formula, symmetry, theory, computed minimum direct energy gap [eV]
KAsS2, Cc, r2SCAN+rVV10, 2.20
α-YSF, P4/nmm, DFT-HSE06, 2.28
RbIn2AsF6, F-43m, DFT-HSE06, 2.25
HP3-SiS2, -, DFT-HSE06, 4.18